Calculated properties

Q: What does LDA give for tongbaite (C$_{2}$Cr$_{3}$)?
A: The net magnetic moment μ is 0.0 μB per atom.